Computed values

When the (100) surface of NbTiO4 [I-4m2] (5.9 Å film) is calculated with PET-OMat-S (machine-learned potential), the surface energy σ is 0.60 J m⁻².
When the (100) surface of stishovite (SiO2) [P42/mnm] (8.4 Å film) is calculated with vdW-DF-cx (remark: doubtful: it includes the strain energy of another functional's geometry), the surface energy σ is 1.57 J m⁻². When SiO2 (amorphous) is measured, the mean surface energy is 0.259 J/m² (296 K, surface in air, HF solution calorimetry).
When the (010) face of TiZrSi2 [Pmc21, No. 26] (thickness t = 5.1 Å) is calculated with r²SCAN (remark: doubtful: it includes the strain energy of another functional's geometry), the surface energy σ is 2.36 J m⁻².
When the (100) surface of orthorhombic ZnGeN2 [Pna21] (13.8 Å film) is calculated with PBE, the surface energy σ is 1.53 J m⁻².
We ran PBEsol on the (100) face of B27 titanium monosilicide (thickness t = 6.5 Å) and found that its surface energy σ is 2.55 J m⁻².
When the (10-10) surface of w-BN [P63mc] (13.3 Å film) is calculated with RPBE (remark: doubtful: it includes the strain energy of another functional's geometry), the surface energy σ is 2.02 J m⁻².
When the (001) face of zirconium titanate (ZrTiO4) [P21, No. 4] (thickness t = 10.3 Å) is calculated with SevenNet-l3i5+D3(BJ) (machine-learned potential), the surface energy σ is 2.37 J m⁻².
We ran PET-OMat-S (machine-learned potential) on the (110) surface of pyrite-type ZnSe2 [Pa-3] (9.0 Å film) and found that its surface energy σ is 0.25 J m⁻².
When the (11-20) face of HgCd2S2Te [P3m1, No. 156] (thickness t = 4.3 Å) is calculated with r²SCAN, the surface energy σ is 0.23 J m⁻².
When the (001) surface of W2MoSi6 [C222] (13.3 Å film) is calculated with PBE, the surface energy σ is 1.99 J m⁻².
We ran PBE on the (001) face of cubic zirconium mononitride (thickness t = 20.5 Å) (remark: doubtful: it includes the strain energy of another functional's geometry) and found that its surface energy σ is 1.34 J m⁻².
We ran PBEsol on the (110) surface of Pd [Fm-3m] (12.5 Å film) (remark: doubtful: it includes the strain energy of another functional's geometry) and found that its surface energy σ is 1.99 J m⁻². Measurements on Pd (fcc, Fm-3m) find a mean surface energy of 2.1 J/m².
We ran PBE on the (11-20) face of WC-type molybdenum mononitride [P-6m2, No. 187] (thickness t = 8.6 Å) and found that its surface energy σ is 1.85 J m⁻².
We ran PBE on the (110) face of roquesite (copper indium disulfide) (thickness t = 3.9 Å) (remark: doubtful: it includes the strain energy of another functional's geometry) and found that its surface energy σ is 0.42 J m⁻².
When the (100) face of gamma-TaNO (thickness t = 18.6 Å) is calculated with PBEsol, the surface energy σ is 1.06 J m⁻².
When the (001) face of titanium mononitride (TiN) (thickness t = 8.5 Å) is calculated with PBEsol (remark: doubtful: it includes the strain energy of another functional's geometry), the surface energy σ is 1.60 J m⁻².
When the (001) face of titania (TiO2) [Pnma, No. 62] (thickness t = 4.5 Å) is calculated with Buckingham (force field), the surface energy σ is 0.74 J m⁻². In the lab, TiO2 (rutile, P42/mnm) shows a mean surface energy of 2.2 J/m² (surface enthalpy).
When the (11-20) face of iron palladium (FePd) [R-3m, No. 166] (thickness t = 8.0 Å) is calculated with LDA (remark: doubtful: it includes the strain energy of another functional's geometry), the surface energy σ is 2.36 J m⁻².
We ran PBEsol on the (010) surface of Pt2SSe3 [Cm] (5.6 Å film) and found that its surface energy σ is 1.02 J m⁻².
We ran PBEsol on the (010) face of zirconium digermanide (ZrGe2) [Cmcm, No. 63] (thickness t = 7.4 Å) and found that its surface energy σ is 1.45 J m⁻².
When the (100) face of Ta4ZrC5 [C2/m, No. 12] (thickness t = 18.3 Å) is calculated with r²SCAN (remark: doubtful: it includes the strain energy of another functional's geometry), the surface energy σ is 3.66 J m⁻².
When the (11-20) surface of Zn4SSe2Te [P3m1] (8.0 Å film) is calculated with MACE-MPA-0 (machine-learned potential), the surface energy σ is 0.20 J m⁻².
When the (100) surface of Li2FeNiO4 [I-4m2] (3.9 Å film) is calculated with LDA, the surface energy σ is 0.86 J m⁻².
When the (110) face of Ru2TaTi [P4/mmm, No. 123] (thickness t = 8.7 Å) is calculated with PBEsol, the surface energy σ is 2.54 J m⁻².
When the (010) face of orthorhombic LISe (thickness t = 8.4 Å) is calculated with PET-OMAD-S (machine-learned potential), the surface energy σ is 0.39 J m⁻².
When the (100) surface of TiPtSi2 [Pmn21] (6.0 Å film) is calculated with PBEsol, the surface energy σ is 1.34 J m⁻².
We ran PBEsol on the (010) face of PdPtTe4 [C2/m, No. 12] (thickness t = 4.0 Å) and found that its surface energy σ is 0.66 J m⁻².
We ran PBE on the (0001) surface of Pt2Ni [P-3m1] (19.4 Å film) (remark: doubtful: it includes the strain energy of another functional's geometry) and found that its surface energy σ is 0.95 J m⁻².
When the (0001) face of Cu3InO2 [R-3m, No. 166] (thickness t = 16.2 Å) is calculated with r²SCAN, the surface energy σ is 0.17 J m⁻².
We ran PET-MAD-S 1.6 (machine-learned potential) on the (0001) surface of beta-Ge3N4 [P63/m] (6.2 Å film) and found that its surface energy σ is 2.18 J m⁻².
When the (11-20) surface of InAl2Sb3 [P3m1] (6.7 Å film) is calculated with PBE, the surface energy σ is 0.47 J m⁻².
We ran PET-OMAD-S (machine-learned potential) on the (10-10) face of Al3In2ScN6 [P31m, No. 157] (thickness t = 14.8 Å) and found that its surface energy σ is 1.46 J m⁻².